DFT results

1. Ruddlesden-Popper barium orthostannate: DFT-r2SCAN κL along a at 300 K (BTE, r2SCAN) 6.70 W m-1 K-1, κph(300 K) parallel to b from the Peierls–Boltzmann equation at the r²SCAN level 6.70 W m-1 K-1, κL,c(300 K) from DFT (r2SCAN) + phonon BTE 5.01 W m-1 K-1, phonon mean-free-path at a normalised accumulated thermal conductivity of 0.5 at 300 K (Peierls–Boltzmann equation, r²SCAN) 45.2 nm, average lattice thermal conductivity κL at 300 K without isotope scattering (Boltzmann transport equation, r2SCAN) 6.17 W m-1 K-1, four-phonon contribution to the total scattering rate of heat-carrying phonons at 300 K (BTE, r2SCAN) 8.2 %